{"formula": "monoclinic Pb4H8N2S2", "sg": "C2/c", "xc": "r2SCAN+rVV10+SOC", "hole mass (harmonic mean over directions) [m_e]": 0.706}
{"formula": "HfZrMo2Si2", "sg": "Pmn21", "xc": "r2SCAN+SOC", "volume [Å³ per atom]": 16.6}
{"formula": "trigonal LaNiO6I", "sg": "P312", "xc": "PBEsol+SOC", "calculated band gap [eV]": 1.44}
{"formula": "tetragonal NOClF4", "sg": "I4cm", "case": "at a pressure of 0.5 GPa", "xc": "DFT (LDA)", "calculated band gap [eV]": 1.59}
{"formula": "tetragonal ordered Ta2Se0.25S0.75", "sg": "I4mm", "case": "at a pressure of 6 GPa", "xc": "DFT (LDA)", "density of states within about 0.4 eV of the Fermi level [states/eV per atom]": 0.499}
{"formula": "rhombohedral PbAl2ZrO6", "sg": "R32", "xc": "hybrid DFT (HSE06)", "calculated band gap [eV]": 3.24}
{"formula": "CdMn3Se2Te2", "sg": "R3m", "case": "at 1 GPa", "xc": "DFT (r2SCAN)", "remark": "not the ground state", "largest spin moment on one atom [μB]": 4.449}
{"formula": "triclinic ordered FeSbSe0.75S0.25", "sg": "P1", "case": "at a pressure of 5 GPa", "xc": "hybrid DFT (HSE06)", "calculated smallest direct gap [eV]": 1.588}
{"formula": "tetragonal Hf4Fe3Pt", "sg": "P4/mmm", "xc": "PBEsol+DMFT", "largest lasting moment of a d shell in the paramagnet [μB]": 0.284, "largest instantaneous moment of a d shell [μB]": 1.683, "mass enhancement of the quasiparticles": 1.272}
{"formula": "monoclinic K4ThO4", "sg": "C2/m", "xc": "SCAN", "remark": "doubtful: it includes the strain energy of another functional's geometry", "energy of formation [eV per atom]": -2.29}
{"formula": "tetragonal FePd5Sb", "sg": "P4/mmm", "xc": "MACE-MPA-0 (machine-learned potential)", "energy of formation [eV per atom]": -0.24}
{"formula": "monoclinic Sr2MgGeN", "sg": "P21/m", "xc": "PET-OMat-S (machine-learned potential)", "shear modulus (Hill average) [GPa]": 21.00, "Young's modulus (Hill average) [GPa]": 52.95, "Poisson's ratio (Hill average)": 0.261, "longitudinal speed of sound in a polycrystal [km/s]": 4.088, "transverse speed of sound in a polycrystal [km/s]": 2.325, "elastic Debye temperature [K]": 265.0}
{"formula": "monoclinic Si2H2Cl4", "sg": "P21/c", "xc": "DD-r2SCANH", "calculated smallest direct gap [eV]": 7.693}
{"formula": "monoclinic FeCoMnNi", "sg": "P2/m", "measured": "FeCoMnNi (fcc, Fm-3m): saturation moment per atom = 0.19 μB (as-cast, not at 0 K)", "xc": "DFT (PBEsol)", "remark": "not the ground state", "net moment [μB per atom]": 1.01}
{"formula": "hexagonal SrPtAu4", "sg": "P-6m2", "xc": "DFT (PBEsol)", "volume [Å³ per atom]": 20.2}
{"formula": "Y4PtAl3", "sg": "Pmm2", "case": "-4.5% biaxial strain in the (010) plane", "xc": "DFT (r2SCAN)", "longest distance from Al to its first shell of neighbours [Å]": 3.024, "strain normal to the (010) plane [%]": 3.904}
{"formula": "cubic Zr6InBi", "sg": "Pm-3", "xc": "hybrid DFT (HSE06)", "density of states within about 0.2 eV of the Fermi level [states/eV per atom]": 0.938}
{"formula": "Ag2Pd3Sn", "sg": "C2/m", "xc": "DFT (r2SCAN)", "mean distance from the Pd site to its 12 nearest neighbours [Å]": 2.870}
{"formula": "orthorhombic GaAlS3", "sg": "Cmc21", "xc": "HSE06+D3(BJ)", "calculated band gap [eV]": 3.51}
{"formula": "VSe2", "sg": "P-3m1", "case": "spins alternating (0001) planes", "xc": "MS-PBEl", "remark": "doubtful", "net moment [μB per atom]": 0.00}
{"formula": "Ru3Ag2Mn7", "sg": "P3m1", "xc": "DFT (r2SCAN)", "remark": "doubtful", "net moment [μB per atom]": 1.91}
{"formula": "cubic Rb2NaNF6", "sg": "Fm-3m", "case": "cell parameters taken from Cs2NaNF6", "xc": "hybrid DFT (HSE06)", "calculated smallest direct gap [eV]": 4.275}
{"formula": "tetragonal Co2TaAl", "sg": "P4/mmm", "xc": "rSCAN", "energy of formation [eV per atom]": -0.31}
{"formula": "orthorhombic C5H5Br2N", "sg": "Pca21", "case": "at a pressure of 4.5 GPa", "xc": "rVV10", "remark": "without LO-TO splitting", "top optical phonon [cm⁻¹]": 3173}